Calculated properties

HSE06 on r2SCAN+rVV10 geometries run on a free-standing (001) film of 6 cation layers cut from tetragonal (P42/nmc) Hf0.5Zr0.5O2, indexed on a 3.6 × 3.6 × 5.2 Å cell, Hf and Zr in alternate planes, at +3% biaxial strain, bare, held to its symmetry (remark: not checked against measurements; keeps its phase only while its symmetry is held) finished: surface formation energy (mean of both faces, relative to the equally strained crystal) = 1.3 J/m2, relative energy (unstrained monoclinic P21/c bulk taken as zero) = 597.2 meV per cation, magnitude of the vacuum potential step across the slab = 0.00 eV
one-shot HSE06 on r2SCAN+rVV10 orbitals and geometries run on a free-standing (110) film of 5 cation layers cut from polar orthorhombic (Pca21) ZrO2, polar axis c, bare (remark: not checked against measurements) finished: surface formation energy (mean of both faces) = 1.6 J/m2, energy measured from that of the bulk P21/c monoclinic structure = 818.6 meV per cation, energy of the parent bulk crystal relative to the bulk monoclinic (P21/c) phase = 62.4 meV per cation
PBEsol on r2SCAN+rVV10 geometries run on free-standing (110) slab of polar orthorhombic (Pca21) HfO2 with 8 cation layers, polar axis [001], no adsorbates (remark: not checked against measurements) finished: surface formation energy (mean of both faces) = 1.7 J/m2, energy measured from that of the bulk P21/c monoclinic structure = 538.8 meV per cation, energy of the parent bulk crystal relative to the bulk monoclinic (P21/c) phase = 60.0 meV per cation, magnitude of the vacuum potential step across the slab = 0.01 eV